Calculated properties

r2SCAN+rVV10 predicts that PtNiF2 (#166) (under biaxial strain of +3.6% in the (0001) plane, other dimensions fixed) has an average nearest-neighbor distance ⟨dNN⟩ of 2.192 angstrom, a shortest F–X distance (X in the first shell) of 1.973 angstrom and a largest F–ligand distance in the first coordination shell of 1.973 angstrom.